DFT results

Ca2Ti2SnSiO10 in C2 | r2SCAN meta-GGA (remark: doubtful: the cell and its end members may not have kept one structure) | energy of mixing from CaTiSiO5 and CaTiSnO5 in the C2/c structure: 13.43 meV/atom